formula & space group & system & theory & remark & result \\
\hline
clean NiSi(010) surface (indexed in Pnma with b as the shortest axis) & - & surface Ni atom (bonded to 5 Si, and to 2 Si of the adsorbate; 0.3 Å above the adsorbate-free surface's top heavy atom) beside intact adsorbed Si2H6, surface coverage 0.89 nm⁻² & RPBE ΔSCF on r2SCAN+rVV10 geometries & its lab check passed, but had no case like this; the thin slab distorts; the surface is metastable, as it has a lower form; at best metastable, as a reacted form is lower & Ni 2p3/2 CLS relative to the substrate component -0.24 eV \\
gaseous ZnHMe⁺ & - & doublet, cation of: hydrido(methyl)zinc & ωB97X-D3(BJ) & - & zinc–hydrogen distance (centre to ligand) 1.533 Å; zinc–carbon distance 2.188 Å; angle C-Zn-H 180 degrees \\
gas-phase reaction MoO2Cl2(NHMe2) → MoO2Cl2 + HNMe2 & - & - & a collision-limit estimate on CCSD(T)//PBE0-D3(BJ) & not checked against measurements & upper-bound log10 k(p→∞) at 200 °C, with k in s⁻¹ 8.0; upper-bound log10 k(p→∞) at 300 °C, with k in s⁻¹ 9.8; upper-bound log10 k(p→∞) at 400 °C, with k in s⁻¹ 11.2 \\
an isolated pair of neutral Mg and Si atoms & - & lowest electronic state found, spin-unrestricted & scalar-relativistic r2SCAN & - & number of excess majority-spin electrons at a distance of 0.6 Å 0.00; number of excess majority-spin electrons at a distance of 0.7 Å 0.00; number of excess majority-spin electrons at a distance of 0.8 Å 2; number of excess majority-spin electrons at a distance of 0.9 Å 2; number of excess majority-spin electrons at a distance of 1 Å 2; number of excess majority-spin electrons at a distance of 1.1 Å 2 \\
Nb$_2$B$_3$ & Cmcm & (100) single crystal, in-plane transport perpendicular to [001], fully diffuse surface scattering (p = 0) & r2SCAN + a Boltzmann size-effect model & not checked against measurements; its bulk resistivity comes from a calculation that missed its lab check & line resistivity at 295 K (5 nm CD, aspect ratio 1) 46.7 μΩ cm; line resistivity at 295 K (10 nm CD, aspect ratio 1) 31.4 μΩ cm; line resistivity at 295 K (20 nm CD, aspect ratio 1) 23.7 μΩ cm \\
free pair of neutral nitrogen and zirconium atoms & - & for the lowest state found, signed by the polarity of the zirconium end & scalar-relativistic r2SCAN & - & μ(R = 0.15 Å) 0.91 D; μ(R = 0.2 Å) 0.86 D; μ(R = 0.25 Å) -0.12 D; μ(R = 0.3 Å) -0.03 D; μ(R = 0.35 Å) 0.30 D; μ(R = 0.4 Å) 0.57 D \\
HBr on bare C-type (bixbyite) Y$_2$O$_3$(111) & - & non-dissociative adsorption, θ = 0.52 nm⁻² & ωB97M-V//r2SCAN+rVV10 & not checked against measurements; at best metastable, as a reacted form is lower in r2SCAN+rVV10 & binding energy to the surface (negative if bound) -0.52 eV \\
pyrite-type PtP2 & Pa-3 & - & RPBE//rev-vdW-DF2 & not checked against measurements & formation enthalpy (from solid Pt and black phosphorus) -0.69 eV/atom \\
tetragonal rutile SnO$_2$ & - & Zn$_{Sn}$, net charge -2 per defect, number density 1 x 10^20/cm^3, scattering by free charge carriers excluded & r2SCAN + T-matrix and Boltzmann transport & this method missed its lab check on dopants that give free carriers; the defect's scattering is probably a little low; the change in the bonds probably reaches beyond the atoms calculated & average phonon-defect scattering rate at 1.5 THz due to force-constant changes only 0.74 ns⁻¹; average phonon-defect scattering rate at 2 THz due to force-constant changes only 3.3 ns⁻¹; average phonon-defect scattering rate at 3 THz due to force-constant changes only 60 ns⁻¹; average phonon-defect scattering rate at 4 THz due to force-constant changes only 71 ns⁻¹; average phonon-defect scattering rate at 6 THz due to force-constant changes only 88 ns⁻¹; average phonon-defect scattering rate at 8 THz due to force-constant changes only 82 ns⁻¹ \\
amorphous In-Ga-Zn-O (In:Ga:Zn = 2:2:1) & - & O atom (bonded to 3 Ga at 1.82 to 1.91 Å), quenched sample no. 5, free of defects & HSE06 on r2SCAN geometries & such values missed their lab check; a learned potential made the glass; the sign means little, as η is near 1 & ¹⁷O quadrupolar coupling constant C_Q -2.70 MHz \\
dissociative ionization of gaseous XeF$_2$ into XeF + F⁺ + 2 e⁻ by electron impact & - & - & r2SCAN-D4//ωB97X-D3(BJ) & not checked against measurements & thermodynamic threshold (T = 0 K) 19.85 eV \\
cleavage of the Si–N bond of the silicon nitride cluster model Si(NH$_2$)$_2$F-NHSiH$_3$ by H$_3$PO$_4$ in aqueous solution & - & 3 additional explicit water molecules, 1 M etchant, associative mechanism & r2SCAN-D4/SMD//B3LYP-D4 & this method missed its lab check; the change with temperature is unreliable; probably overstates the barrier, as another protonated group would leave first; ωB97M-V's Si-N barriers are far below those from measured etch rates & log10 k (Eyring, per bond, k in s⁻¹, 80 °C, 1 M etchant) 8.9; log10 k (Eyring, per bond, k in s⁻¹, 160 °C, 1 M etchant) 9.3 \\